SevenNet-l3i5 (machine-learned potential) gives tetragonal HfZrSiGeO8 (space group I-4m2, tetragonal) a formation energy of -2.84 eV/atom.
DFT (LDA) gives orthorhombic Al2InGaTe3Se (space group Immm, orthorhombic) (remark: doubtful: it includes the strain energy of another functional's geometry) a formation energy of -0.29 eV/atom.
DFT (LDA) gives WTeMo2O12 (space group Imm2) (remark: doubtful) a formation energy of -2.04 eV/atom.
Experiment gives CsBr (Pm-3m) a formation enthalpy of -406 kJ/mol (298 K). MACE-MPA-0 (machine-learned potential) predicts that rock-salt CsBr (space group Fm-3m, cubic) has a formation energy of -1.92 eV/atom.
r2SCAN+D3(BJ) predicts that Al6NP2As3 (space group Cm) (remark: doubtful: it includes the strain energy of another functional's geometry) has a formation energy of -0.65 eV/atom.
revPBE gives orthorhombic CuGaPCl (space group I212121, orthorhombic) (remark: doubtful: it includes the strain energy of another functional's geometry) a formation energy of -0.33 eV/atom.
PET-OMat-S (machine-learned potential) gives spinel ZnCr2S4 a formation energy of -0.78 eV/atom.
PET-OMAD-S (machine-learned potential) predicts that Pt5Au3 (space group I4/mmm) has a formation energy of 0.06 eV/atom.
DFT-r2SCAN gives monoclinic AlInGa2Sb4 (space group Cm, monoclinic) (remark: doubtful: it includes the strain energy of another functional's geometry) a formation energy of -0.21 eV/atom.
PET-OMat-S (machine-learned potential) gives monoclinic Sn4S3Se (space group Pm, monoclinic) (remark: doubtful: it includes the strain energy of another functional's geometry) a formation energy of -0.45 eV/atom.
SevenNet-l3i5 (machine-learned potential) gives orthorhombic Fe6Co3PdNi2 (space group Cmmm, orthorhombic) a formation energy of -0.08 eV/atom.
DFT-PBE predicts that rhombohedral LaY (space group R3m, rhombohedral) has a formation energy of 0.00 eV/atom.
DFT-PBE predicts that hexagonal Cs6O2ICl (space group P-6m2, hexagonal) has a formation energy of -1.36 eV/atom.
PBE+D3(BJ) predicts that a two-dimensional (2D) nanosheet of rhombohedral BiScSe2Te (space group R3m, rhombohedral) (1 layer) has a formation energy of -0.79 eV/atom.
DFT (LDA) gives rock-salt GeC (space group Fm-3m, cubic) (remark: doubtful: it includes the strain energy of another functional's geometry) a formation energy of 1.19 eV/atom.
SCAN gives monoclinic SnGeSi10 (space group Cm, monoclinic) (remark: doubtful: it includes the strain energy of another functional's geometry) a formation energy of 0.07 eV/atom.
DFT-PBEsol gives hexagonal HfFePb (space group P-62m, hexagonal) a formation energy of 0.14 eV/atom.
RPBE gives cubic Rb4Ca3CdCl12 (space group Im-3m, cubic) (remark: doubtful: it includes the strain energy of another functional's geometry) a formation energy of -2.21 eV/atom.
In experiments on TiSi (Pnma), the formation enthalpy is -164.6 kJ/mol (298 K). BLYP predicts that B27 TiSi (remark: doubtful: it includes the strain energy of another functional's geometry) has a formation energy of -0.52 eV/atom.
SevenNet-0 (machine-learned potential) gives Mn4Si3Ge (space group R3) a formation energy of -0.39 eV/atom.
AM05 gives TiNbSi4 (space group Amm2) (remark: doubtful: it includes the strain energy of another functional's geometry) a formation energy of -0.62 eV/atom.
DFT-PBEsol gives tetragonal MnFe2Pt4Ni5 (space group P4mm, tetragonal) a formation energy of -0.15 eV/atom.
Measurements on WC (P-6m2) find a formation enthalpy of -38 kJ/mol (298 K). DFT-PBE gives WC (space group P63/mmc) a formation energy of 0.00 eV/atom.
PET-OMAD-S+D3(BJ) (machine-learned potential) gives monoclinic InGa2Al3P3As3 (space group Cm, monoclinic) a formation energy of -0.33 eV/atom.